First-principles data

alpha-manganese molybdate (C2/m), (110) face, against: GaAs / r2SCAN+U+rVV10 / ionization potential (semilocal DFT) 5.75 eV / semilocal EA 3.21 eV
alpha-magnesium orthogermanate, (100) face / r2SCAN meta-GGA / ionization potential (semilocal DFT) 5.95 eV / semilocal EA 1.60 eV
rhombohedral ZnGa₉As₉S (R3m), (112̄0) face / r2SCAN+rVV10 / ionization potential (semilocal DFT) 4.95 eV / semilocal EA 4.10 eV
Rb2SnAs2Se6 (P-3), (10-10) surface / r2SCAN+rVV10 (remark: a learned potential puts a cut that couldn't be used 0.13 J/m² lower) / ionization potential (semilocal DFT) 6.23 eV / semilocal EA 5.38 eV
boron subarsenide (B₆As), (101̄1) face / r2SCAN+rVV10 (remark: about 0.5 eV less on a face of like energy) / ionization potential (semilocal DFT) 6.79 eV / semilocal EA 3.93 eV
orthorhombic MgGa₂SiN₄ (Pmn2₁), (010) face, atoms: as cut, against: InP / r2SCAN+rVV10 / ionization potential (semilocal DFT) 6.06 eV / semilocal EA 2.64 eV / conduction band offset relative to InP (semilocal DFT) 1.68 eV / hole barrier ΔE_v from InP with a semi-local functional 0.68 eV / barrier height min(Φ_e, Φ_h) from InP at the semi-local DFT level 0.68 eV
tetragonal AgHg₂AlTe₄ (I4̄2m), (110) face, against: water / r2SCAN+rVV10 / ionization potential (semilocal DFT) 5.27 eV / semilocal EA 4.73 eV
orthorhombic ZnAlON (Pca2₁), (010) face / r2SCAN+rVV10 / ionization potential (semilocal DFT) 5.93 eV / semilocal EA 3.20 eV
Sn4(CO3)I6·H2O (P21/m), (110) surface / r2SCAN+rVV10 / ionization potential (semilocal DFT) 5.68 eV / semilocal EA 3.41 eV
LiNbO2 (P63/mmc), (11-20) surface, atoms: as cut / r2SCAN+rVV10 / ionization potential (semilocal DFT) 3.42 eV / semilocal EA 1.57 eV
rhombohedral InSiTe₃ (R3̄), (0001) face / r2SCAN+rVV10 / ionization potential (semilocal DFT) 5.54 eV / semilocal EA 4.53 eV
rhombohedral magnesium zirconate (MgZrO₃) (R3̄), (112̄0) face / r2SCAN+rVV10 / ionization potential (semilocal DFT) 7.66 eV / semilocal EA 2.59 eV